- orthorhombic ordered Hf<sub>0.5</sub>Zr<sub>0.5</sub>Ge(0 1 0) slab (space group Pmc2<sub>1</sub>), 5.3 Å thick layer: HSE computed bandgap energy 0.0 eV
- trigonal ScTeI (space group P3m1): HSE06+D3(BJ) computed bandgap energy 2.1 eV
- MgAg4Al2 (space group R-3m), (0001) surface, 6.9 Å film: GGA-PBEsol computed bandgap energy 0.0 eV
- InGa4P2Sb3 (space group R3m), (11-20) surface, 4.2 Å film: HSE computed bandgap energy 1.9 eV
- orthorhombic GaCrAg<sub>2</sub>F<sub>8</sub>(0 1 0) slab (space group Cmmm), 3.8 Å thick layer: PBEsol+DMFT computed bandgap energy 2.5 eV
- tetragonal FeVTa<sub>2</sub>(1 1 0) slab (space group P4/mmm), 6.5 Å thick layer: PBEsol+DMFT computed bandgap energy 0.0 eV
- tetragonal Ni<sub>8</sub>Pt (space group I4/mmm): r²SCAN computed bandgap energy 0.0 eV
- trigonal TlHgRbCl<sub>6</sub>(11-20) slab (space group P312), 13.6 Å thick layer: HSE computed bandgap energy 3.6 eV